DFT results

ScRh4Al3 (#166) (on the lattice of ScRh4Ga3) was studied in r2SCAN, where its mean distance to the nearest neighbour equals 2.563 Å and its mean distance from the Al site to its first shell of neighbours equals 2.768 Å.